{"compound": "CaMgSi2O6 glass", "system": "reaction Ca-O + NH3 → Ca-NH2 + H-O of one molecule with one Ca-O bond, one representative 2.41 Å Ca–O bond, attacked Ca bonded to 7 O, leaving O bonded to 1 Si and 3 Ca at 98°, 101° and 161° to the bond, molecule beside it, before reaction", "method": "r²SCAN+rVV10", "remark": "a learned potential made the glass; other bonds change too", "q_Bader(attacked Ca) [e]": 1.62, "q_Bader(leaving O) [e]": -1.59, "Bader effective charge of the N atom originating from the molecule [e]": -1.40, "net Bader charge on the transferring H [e]": 0.46}